formula; system; theory; remark; smallest La bond length, most stable domain-wall configuration [angstrom]; Bader partial charge of the lanthanum atom at its most favorable site at the domain wall [e]; minimum La bond length in the lower-energy domain [angstrom]; net Bader charge of La in the lower-energy domain [e]
La in place of Hf paired with a vacancy of O at the head-to-tail 90° domain wall on (011) in polar orthorhombic (Pca21) Hf0.5Zr0.5O2; a twin that exchanges b and c, by the operation (a,c,b), cations ordered in planes that alternate along a, charge +1, defect at (0, 0, 0) and (0.25, -0.25, -0.25) of the non-polar parent's cell, 3-fold O site, one defect per 75 Å² of wall; r2SCAN+rVV10; -; 2.19; 2.12; 2.19; 2.12
La_Hf + V_O complex at the (100)-plane 180° domain wall in Pca2₁ orthorhombic HfO2; X_2^- mode keeps its sign across the DW, polar layers unshifted, q = +1, pair at (0.5, 0, 0.5) and (0.25, -0.25, 0.25) in the nonpolar reference cell, O_3c site, 1 pair/51 Å² of DW; r2SCAN+rVV10; the defect changes its form as the wall passes; 2.20; 2.13; 2.27; 2.11